Calculated properties

CaF2-type CoSi₂, (Ti_Co–Vac_Co) defect complex, in the lowest form on its migration path by DFT-r2SCAN (remark: not checked against measurements) → algebraically smallest eigenvalue of Pij, the elastic dipole tensor (positive if the crystal expands) 4.6 eV, intermediate principal elastic dipole component (sign convention: positive = expansive) 6.8 eV, P1 (elastic dipole principal values ordered P1 ≥ P2 ≥ P3, positive for dilatation of the crystal) 7.2 eV
diamond cubic Si (Fd3̄m, no. 227), (As_Si–Siᵢ) defect complex, in its lowest form at each charge by DFT-HSE06 (remark: the pair may not be bound) → lowest diagonal component of the elastic dipole tensor in its principal axes, for charge state +3 and a Fermi level at the valence band edge (positive if it swells the crystal) 8.9 eV, elastic dipole tensor, middle principal component, q = +3, EF at VBM, positive if the defect expands the lattice 9.9 eV, highest elastic dipole principal value for the defect with charge +3, Fermi level at the top of the valence band (expansion positive) 10.4 eV